First-principles data

[r²SCAN+rVV10] hexagonal YTe (space group P63/mmc): magnetic moment per atom = 0.00 μB/atom
[GGA-PBEsol] orthorhombic NbRe (space group Cmmm): magnetic moment per atom = 0.00 μB/atom
[r²SCAN] hexagonal ordered In0.75Ga0.25N (space group P63mc): magnetic moment per atom = 0.00 μB/atom
[r²SCAN+rVV10] tetragonal Cu4ZrTe4 (space group I-42m): magnetic moment per atom = 0.00 μB/atom
[r²SCAN] tetragonal Bi2NiO6 (space group P42/mnm): magnetic moment per atom = 0.00 μB/atom
[r²SCAN+rVV10] triclinic Mg3Bi4Sb2 (space group P-1): magnetic moment per atom = 0.00 μB/atom
[r²SCAN+rVV10] orthorhombic TaTe3 (space group Cmcm): magnetic moment per atom = 0.00 μB/atom
[HSE06] tetragonal K2MgSnTe4 (space group I-42m): magnetic moment per atom = 0.00 μB/atom
[r²SCAN] rhombohedral Ba6Ni5O15 (space group R32) (remark: the magnetic order is undecided): magnetic moment per atom = 0.08 μB/atom
[r²SCAN] trigonal Sc15IrC8 (space group P3m1) (remark: the magnetic order is undecided): magnetic moment per atom = 0.01 μB/atom
[r²SCAN] cryolite-type K3ErF6 (space group P21/c) (remark: 4f moments left out): magnetic moment per atom = 0.00 μB/atom
[r²SCAN+rVV10] monoclinic As2Se3 (space group C2/m): magnetic moment per atom = 0.00 μB/atom
[r²SCAN+rVV10] rhombohedral InCrO3 (space group R3c): magnetic moment per atom = 0.00 μB/atom
[r²SCAN] trigonal Mo2In (space group P-3m1): magnetic moment per atom = 0.00 μB/atom
[HSE06] rock-salt YN: magnetic moment per atom = 0.00 μB/atom
[r²SCAN] orthorhombic LaPO (space group Cmcm): magnetic moment per atom = 0.00 μB/atom
[r²SCAN] tetragonal V5Mn4Os (space group P4/mmm): magnetic moment per atom = 0.06 μB/atom
[r²SCAN] tetragonal Ti2Rh (space group I4/mmm): magnetic moment per atom = 0.00 μB/atom
[r²SCAN+rVV10] Aurivillius-phase Bi2W2O9 (space group Pbcn): magnetic moment per atom = 0.00 μB/atom
[optB86b-vdW] orthorhombic Na2PdS2 (space group Cmc21): magnetic moment per atom = 0.00 μB/atom
[r²SCAN] tetragonal Li2FePd3 (space group P4/mmm): magnetic moment per atom = 0.65 μB/atom
[r²SCAN+D4] orthorhombic TiSe5 (space group Cmcm): magnetic moment per atom = 0.00 μB/atom
[HSE06] cubic perovskite LaAlO3: magnetic moment per atom = 0.00 μB/atom
[r²SCAN+rVV10] BTe (space group P63/mmc): magnetic moment per atom = 0.00 μB/atom